Calculated properties

[DFT-r2SCAN] interstitial O in amorphous InGaZnO4 of low density (5.24 g/cm³), charge -2, as an oxide ion, with O bonded to Ga at 1.80 Å, Ga at 2.00 Å, Zn at 2.03 Å (remark: a learned potential made the glass): highest harmonic wavenumber of the defect's atoms, with the host held = 675 cm-1, Bader charge of that O = -1.33 e